DFT results

Formula  Functional  Remark  Result
C2/m CuAl(001) on Pnnm CuSe2(010)  r2SCAN+rVV10  -  work of separation 1.60 J/m²; shortest distance across 2.38 Å; contact potential -1.14 eV
AlSb(110) on top of CaTe(100)  r2SCAN+rVV10  -  work of separation 0.268 J/m²; shortest distance across 2.81 Å; interface dipole 0.829 eV
P-31m Ta2N(10-10) on Pm-3m FeNi3(110)  r2SCAN+rVV10  -  work of separation 4.20 J/m²; shortest distance across 1.90 Å; contact potential -0.163 eV
Fe(100) on top of CrN(100)  r2SCAN+rVV10  this method failed a lab check: work of separation  work of separation 3.97 J/m²
KMgH₃(110) on top of CuGaSe₂(110)  r2SCAN+rVV10  -  work of separation 1.02 J/m²; shortest distance across 1.60 Å; interface dipole -1.77 eV
F-43m ZnSe(110) on Fdd2 Sr3P4(110), fit 2  r2SCAN+rVV10  -  work of separation 0.684 J/m²; shortest distance across 2.32 Å; interface dipole 1.01 eV
VH₂(111) on top of NiAl(111)  r2SCAN+rVV10  -  work of separation 2.47 J/m²; shortest distance across 1.58 Å; contact potential 0.112 eV
GeSb₂Te₄(0001) on top of SrF₂(111)  r2SCAN+rVV10  -  work of separation 0.259 J/m²; shortest distance across 3.71 Å; interface dipole -0.201 eV